Computed values

Compound & Case & Functional & Remark & Result \\
\hline
one Se atom + pristine 1L-MoS$_{2}$ (1H phase, no substrate) & at the maximum of the minimum-energy path through the sheet & r²SCAN+rVV10 & bonds of the sheet break open; the guest pulls one of the sheet's atoms from its place & highest harmonic normal-mode frequency of the guest with all host atoms fixed 342 cm-1; 2nd highest harmonic wavenumber of the guest with the sheet frozen 316 cm-1 \\
one H2 molecule on free-standing graphene with a ten-atom hole (two fused rings) whose 8 rim atoms each carry one H & at the transition state for passing through & r²SCAN+rVV10 & - & highest harmonic normal-mode frequency of the guest with all host atoms fixed 4391 cm-1; 2nd highest harmonic wavenumber of the guest with the sheet frozen 415 cm-1; fixed-sheet ν̃_harm of the 3rd highest guest mode 327 cm-1; ω$_{harm}$ of the guest (frozen membrane, 4th highest mode) 264 cm-1; ω$_{harm}$ of the guest (frozen membrane, 5th highest mode) 183 cm-1 \\
one CH$_{4}$ molecule on a suspended h-BN monolayer with an H-passivated 13-atom hole (three rings sharing one B), one H on each of its 9 rim atoms & at the maximum of the minimum-energy path through the sheet & r²SCAN+rVV10 & - & highest harmonic normal-mode frequency of the guest with all host atoms fixed 3142 cm-1; 2nd highest harmonic wavenumber of the guest with the sheet frozen 3130 cm-1; fixed-sheet ν̃_harm of the 3rd highest guest mode 3129 cm-1; ω$_{harm}$ of the guest (frozen membrane, 4th highest mode) 3026 cm-1; ω$_{harm}$ of the guest (frozen membrane, 5th highest mode) 1550 cm-1; ω$_{harm}$ of the guest (frozen membrane, 6th highest mode) 1545 cm-1 \\
NH$_{3}$ (one molecule) on free-standing 1H-MoS$_{2}$ monolayer with a V_MoS6 defect & at the maximum of the minimum-energy path through the sheet & r²SCAN+rVV10 & the gas bonds to the opening on its way, and may stay there; the molecule can also react with the sheet & highest harmonic normal-mode frequency of the guest with all host atoms fixed 3316 cm-1; 2nd highest harmonic wavenumber of the guest with the sheet frozen 3260 cm-1; fixed-sheet ν̃_harm of the 3rd highest guest mode 2542 cm-1; ω$_{harm}$ of the guest (frozen membrane, 4th highest mode) 1520 cm-1; ω$_{harm}$ of the guest (frozen membrane, 5th highest mode) 1505 cm-1; ω$_{harm}$ of the guest (frozen membrane, 6th highest mode) 1264 cm-1 \\
one Si guest atom on free-standing monolayer h-BN with a double vacancy (two neighbouring atoms removed) & at its landing site & r²SCAN+rVV10 & - & highest harmonic normal-mode frequency of the guest with all host atoms fixed 476 cm-1; 2nd highest harmonic wavenumber of the guest with the sheet frozen 468 cm-1; fixed-sheet ν̃_harm of the 3rd highest guest mode 226 cm-1 \\
one Se atom on free-standing graphene with a four-atom hole (one C and its three neighbours) & where it lands & r²SCAN+rVV10 & - & highest harmonic normal-mode frequency of the guest with all host atoms fixed 311 cm-1; 2nd highest harmonic wavenumber of the guest with the sheet frozen 295 cm-1; fixed-sheet ν̃_harm of the 3rd highest guest mode 110 cm-1 \\
one P atom on free-standing monolayer 1H-WS2 with two S vacancies, one in each face and as close as they can be & at the transition state for passing through & r²SCAN+rVV10 & bonds of the sheet break open & highest harmonic normal-mode frequency of the guest with all host atoms fixed 532 cm-1; 2nd highest harmonic wavenumber of the guest with the sheet frozen 502 cm-1; 3rd highest guest frequency from a partial Hessian with the sheet frozen, negative if imaginary -283 cm-1 \\
one O atom on free-standing graphene with a single C vacancy whose 3 rim atoms are replaced by N & at the maximum of the minimum-energy path through the sheet & r²SCAN+rVV10 & bonds of the sheet break open & highest harmonic normal-mode frequency of the guest with all host atoms fixed 1226 cm-1; 2nd highest harmonic wavenumber of the guest with the sheet frozen 650 cm-1; 3rd highest guest frequency from a partial Hessian with the sheet frozen, negative if imaginary -134 cm-1 \\
one F atom on free-standing graphene with a trivacancy & at the maximum of the minimum-energy path through the sheet & r²SCAN+rVV10 & - & highest harmonic normal-mode frequency of the guest with all host atoms fixed 844 cm-1; 2nd highest harmonic wavenumber of the guest with the sheet frozen 419 cm-1 \\
atomic hydrogen (one atom) on freestanding 1L 1H-WSe$_{2}$ with one vacancy in the top Se sublayer & landing site when arriving from above & r²SCAN+rVV10 & - & highest harmonic normal-mode frequency of the guest with all host atoms fixed 1197 cm-1; 2nd highest harmonic wavenumber of the guest with the sheet frozen 1175 cm-1; fixed-sheet ν̃_harm of the 3rd highest guest mode 381 cm-1 \\